Task: estimate the r²SCAN result for S on As's site next to a vacancy of In in CuAu-I ordered InGaAs2 [P-4m2] (In and Ga in alternate (001) planes (the real alloy is mostly random), charge -2).
Answer: Bader charge of In (mean over 2 atoms 4.2 Å from the defect's centre) 0.68 e, Bader charge of Ga (one atom 4.3 Å from the defect's centre) 0.64 e, Bader charge of Ga (one atom 4.4 Å from the defect's centre) 0.64 e, Bader charge of In (one atom 5.1 Å from the defect's centre) 0.68 e, Bader charge of As (mean over 2 atoms 5.1 Å from the defect's centre) -0.70 e and Bader charge of Ga (mean over 2 atoms 5.2 Å from the defect's centre) 0.64 e

Q: What does r2SCAN on r2SCAN+rVV10 geometries give for a surface In atom (bonded to 3 As, and to Cl of the adsorbate; 0.3 Å below the adsorbate-free surface's top heavy atom) beside the adsorbed product of the step MoO2Cl2 → MoO2Cl* + Cl* on clean (110) surface of InAs (surface coverage 0.64 nm⁻²) (remark: the product may have lower forms)?
A: The Bader charge of In (ground state) is 0.99 e and the Bader charge of In (with the core hole, counting its charge) is 1.12 e.